Calculated properties

Within r²SCAN, tetragonal PbYO (lead yttrium oxide) (P4/nmm) is found to have a calculated E_g of 0.00 eV.